First-principles data

Q: What does PBEsol give for a (101̄1)-oriented surface of Ge₂Mn₃ (R3̄m, rhombohedral) (4.2 Å thick film) (remark: doubtful: the cells may be in different spin or electronic states, so their differences needn't come from the stated change)?
A: The electronic DOS in a window of about ±0.2 eV centered on the Fermi energy is 0.808 states/eV per atom, the spin polarisation of the electronic states near the Fermi level is 9.49 % and the largest local spin magnetic moment μ_spin is 2.314 μB.

Task: estimate the PBEsol result for a (1 1 0)-oriented surface of CuHf₃ (P4/mmm, tetragonal) (8.8 Å thick film) (remark: doubtful).
Answer: electronic DOS in a window of about ±0.2 eV centered on the Fermi energy 1.221 states/eV per atom

Task: estimate the r2SCAN result for Mg3Y2Au4 (P-3m1).
Answer: electronic DOS in a window of about ±0.2 eV centered on the Fermi energy 0.521 states/eV per atom

Task: estimate the LDA result for MgSb₂Sn₂ (Cmc2₁, orthorhombic) (remark: doubtful).
Answer: electronic DOS in a window of about ±0.2 eV centered on the Fermi energy 0.184 states/eV per atom

Q: What does r2SCAN give for a (1 1 0)-oriented surface of Hf₂InZn (P4/mmm, tetragonal) (10.7 Å thick film)?
A: The electronic DOS in a window of about ±0.2 eV centered on the Fermi energy is 0.945 states/eV per atom.

Task: estimate the r2SCAN+rVV10 result for a (112̄0)-oriented surface of CoNiSn₄ (R3̄m, rhombohedral) (4.3 Å thick film).
Answer: electronic DOS in a window of about ±0.2 eV centered on the Fermi energy 0.624 states/eV per atom

Task: estimate the PBEsol result for Ru2Si (C2/m).
Answer: electronic DOS in a window of about ±0.2 eV centered on the Fermi energy 0.660 states/eV per atom

Q: What does optB88-vdW give for the (001) surface of Pd8AgZn2 (Immm) (11.9 Å film)?
A: The electronic DOS in a window of about ±0.2 eV centered on the Fermi energy is 0.993 states/eV per atom.